{"formula": "GaScIn2N4", "sg": "Cm, #8", "case": "ε_biax = +2% in the (100) plane", "xc": "DD-r2SCANH", "calculated smallest direct gap [eV]": 2.425}
{"formula": "tetragonal lead titanium oxide", "xc": "PBE0-1/3", "calculated smallest direct gap [eV]": 5.253}
{"formula": "CdZn2Te3", "sg": "Cc, #9", "case": "(001) in-plane biaxial strain of +1.5%, no out-of-plane cell relaxation", "xc": "hybrid DFT (HSE06)", "calculated smallest direct gap [eV]": 1.763}
{"formula": "Sr2ScSbO6", "sg": "I4/m, #87", "xc": "DD-r2SCANH", "calculated smallest direct gap [eV]": 6.891}
{"formula": "ZnAl4As4S", "sg": "R3m", "case": "on the lattice of ZnGa4As4S", "xc": "hybrid DFT (HSE06)", "calculated smallest direct gap [eV]": 2.322}
{"formula": "BiNO2F6", "sg": "Cmmm, #65", "case": "3 GPa", "xc": "HSE06+D3", "calculated smallest direct gap [eV]": 5.259}
{"formula": "GaAl2PAs2", "sg": "I-4m2, #119", "case": "uniaxially strained by -2% along [001]", "xc": "hybrid DFT (HSE06)", "calculated smallest direct gap [eV]": 2.093}
{"formula": "ScMoN3", "sg": "Cmcm, #63", "xc": "hybrid DFT (HSE06)", "calculated smallest direct gap [eV]": 1.400}